{"formula": "single Cu adatom on the W(110) surface whose outermost layer is one-quarter Al", "xc": "RPBE", "remark": "the same calculation in r2SCAN+rVV10 missed its lab check on metal adatoms; the added element's arrangement is assumed", "adatom adsorption energy E_ads (gas-phase atom as zero, negative if bound) [eV]": -3.041}
{"formula": "a single Cl adatom on Mo(110)", "xc": "RPBE", "remark": "not checked against measurements", "adatom adsorption energy E_ads (gas-phase atom as zero, negative if bound) [eV]": -3.868}
{"formula": "S monomer on Cu(111)", "xc": "r2SCAN+rVV10", "remark": "not checked against measurements", "adatom adsorption energy E_ads (gas-phase atom as zero, negative if bound) [eV]": -4.603}
{"formula": "isolated Ru adatom on Ru(0001) carrying one S atom per four surface atoms", "xc": "GGA-PBEsol", "remark": "the same calculation in r2SCAN+rVV10 missed its lab check on metal adatoms; functionals disagree on its spin; the added element's arrangement is assumed", "adatom adsorption energy E_ads (gas-phase atom as zero, negative if bound) [eV]": -6.036}
{"formula": "Zr monomer on Co(0001)", "xc": "RPBE", "remark": "the same calculation in r2SCAN+rVV10 missed its lab check on metal adatoms", "adatom adsorption energy E_ads (gas-phase atom as zero, negative if bound) [eV]": -5.683}
{"formula": "isolated Co adatom on single-layer WSe2", "xc": "GGA-PBEsol", "remark": "the same calculation in r2SCAN+rVV10 missed its lab check on metal adatoms", "adatom adsorption energy E_ads (gas-phase atom as zero, negative if bound) [eV]": -2.703}
{"formula": "single Cu atom adsorbed on the Ta(110) surface at a biaxial tensile strain of 1.5%", "xc": "GGA-PBEsol", "remark": "the same calculation in r2SCAN+rVV10 missed its lab check on metal adatoms", "adatom adsorption energy E_ads (gas-phase atom as zero, negative if bound) [eV]": -4.031}
{"formula": "single In_ad on Si(111) with all top-layer Si atoms singly H-terminated", "xc": "HSE06+D3(BJ)//r2SCAN+rVV10", "remark": "the same calculation in r2SCAN+rVV10 missed its lab check on metal adatoms; a lower site between the capping atoms may have been missed; D3's coefficients switch near this geometry", "adatom adsorption energy E_ads (gas-phase atom as zero, negative if bound) [eV]": -0.953}